## amorphous indium gallium zinc oxide with an atomic ratio of In:Ga:Zn = 3:2:1, In atom (bonded to 6 O; 3.94 Å from the defect) at interstitial H (charge +1; as a hydroxyl; nearest metals Zn at 2.4 Å, In at 2.5 Å, Zn at 2.5 Å, Ga at 2.6 Å and Zn at 2.7 Å)
DFT-r2SCAN results
remark: such values missed their lab check, which had only other elements; a learned potential made the glass
quadrupole coupling C_Q of ¹¹⁵In: 250 MHz
field-gradient asymmetry η: 0.49

## amorphous indium gallium zinc oxide with an atomic ratio of In:Ga:Zn = 3:1:2, In atom (bonded to 6 O; 3.85 Å from the defect) at an O vacancy holding one H (charge -1; as H on metal; the missing O was bonded to 1 In and 3 Zn; nearest metals Zn at 1.7 Å, Zn at 1.9 Å, In at 2.0 Å, Zn at 2.1 Å and Zn at 3.3 Å)
DFT-r2SCAN results
remark: such values missed their lab check, which had only other elements; a learned potential made the glass; it may ionize in a larger cell; metals trap two of the electrons, and in HSE06 such forms are almost never as stable as charge +1
quadrupole coupling C_Q of ¹¹⁵In: 176 MHz
field-gradient asymmetry η: 0.44

## amorphous In-Zn-O with In:Zn = 5:1, In atom (bonded to 5 O; 3.02 Å from the defect) at interstitial H (charge +1; as a hydroxyl; nearest metals Zn at 2.5 Å, Zn at 2.5 Å, In at 2.7 Å, In at 2.7 Å and In at 2.8 Å)
DFT-r2SCAN results
remark: such values missed their lab check, which had only other elements; a learned potential made the glass
quadrupole coupling C_Q of ¹¹⁵In: -243 MHz
field-gradient asymmetry η: 0.56

## amorphous In-Ga-O with In:Ga = 1:2, In atom (bonded to 5 O; 3.08 Å from the defect) at an O vacancy holding two H (charge 0; as two H on metals; the missing O was bonded to 2 In and 1 Ga; nearest metals Ga at 1.9 Å, Ga at 2.7 Å, In at 2.9 Å, Ga at 3.2 Å and In at 3.3 Å)
DFT-r2SCAN results
remark: such values missed their lab check, which had only other elements; a learned potential made the glass
quadrupole coupling C_Q of ¹¹⁵In: 196 MHz
field-gradient asymmetry η: 0.87

## amorphous In-Zn-O with In:Zn = 2:1, In atom (with a share of the trapped electrons; neighbours O at 2.12, 2.15, 2.28 and 2.56 Å; nearest metal In at 2.97 Å; 4.5 Å from the defect) at interstitial H (charge -1; as a hydroxyl; nearest metals Zn at 2.5 Å, Zn at 2.6 Å, In at 2.7 Å, In at 2.8 Å and In at 2.9 Å)
LAK on r²SCAN geometries results
remark: such values missed their lab check, which had only other elements; a learned potential made the glass; metals trap two of the electrons, and in HSE06 such forms are almost never as stable as charge +1; includes a lasting rearrangement of the glass
quadrupole coupling C_Q of ¹¹⁵In: 200 MHz
field-gradient asymmetry η: 0.32

## amorphous indium gallium zinc oxide with an atomic ratio of In:Ga:Zn = 2:3:1, In atom (bonded to 5 O at 2.07 to 2.17 Å) (the lower in coupling of 2 such), defect-free, melt-quenched sample 5
LAK on r²SCAN geometries results
remark: such values missed their lab check, which had only other elements; a learned potential made the glass; the sign means little, as η is near 1
quadrupole coupling C_Q of ¹¹⁵In: -145 MHz

## amorphous In-Ga-O with In:Ga = 1:1, In atom (bonded to 5 O and 1 H; to 5 O without the defect; 2.02 Å from the defect) at an O vacancy with one H 2.4 Å away (charge -1; as H on metal; the missing O was bonded to 1 In and 2 Ga; the metals nearest to the vacant site are Ga at 1.3 Å, In at 1.9 Å, Ga at 2.2 Å, Ga at 3.6 Å and In at 3.6 Å)
HSE06 on r²SCAN geometries results
remark: such values missed their lab check, which had only other elements; a learned potential made the glass; metals trap two of the electrons, and in HSE06 such forms are almost never as stable as charge +1
quadrupole coupling C_Q of ¹¹⁵In: 283 MHz

## amorphous indium gallium zinc oxide with an atomic ratio of In:Ga:Zn = 10:1:1, In atom (bonded to 5 O; 3.80 Å from the defect) at an O vacancy holding one H (charge -1; as H on metal; the missing O was bonded to 4 In; nearest metals In at 2.0 Å, In at 2.4 Å, Zn at 2.6 Å, In at 2.8 Å and In at 2.8 Å)
DFT-r2SCAN results
remark: such values missed their lab check, which had only other elements; a learned potential made the glass; it may ionize in a larger cell; metals trap two of the electrons, and in HSE06 such forms are almost never as stable as charge +1; includes a lasting rearrangement of the glass
quadrupole coupling C_Q of ¹¹⁵In: 194 MHz
field-gradient asymmetry η: 0.40

## a-In2O3, In atom (bonded to 5 O; 3.95 Å from the defect) at an O vacancy with one H 3.8 Å away (charge -1; as H on metal; the missing O was bonded to 3 In; the metals nearest to the vacant site are In at 1.8 Å, In at 1.9 Å, In at 2.2 Å, In at 3.5 Å and In at 3.5 Å)
HSE06 on r²SCAN geometries results
remark: such values missed their lab check, which had only other elements; a learned potential made the glass; it may ionize in a larger cell; metals trap two of the electrons, and in HSE06 such forms are almost never as stable as charge +1
quadrupole coupling C_Q of ¹¹⁵In: 237 MHz

## amorphous In-Ga-O with In:Ga = 2:1, In atom (bonded to 5 O; 3.58 Å from the defect) at interstitial H (charge -1; as a hydroxyl; nearest metals Ga at 2.3 Å, Ga at 2.4 Å, In at 2.6 Å, In at 2.8 Å and Ga at 3.0 Å)
DFT-r2SCAN results
remark: such values missed their lab check, which had only other elements; a learned potential made the glass; it may ionize in a larger cell; metals trap two of the electrons, and in HSE06 such forms are almost never as stable as charge +1; includes a lasting rearrangement of the glass
quadrupole coupling C_Q of ¹¹⁵In: 290 MHz
field-gradient asymmetry η: 0.54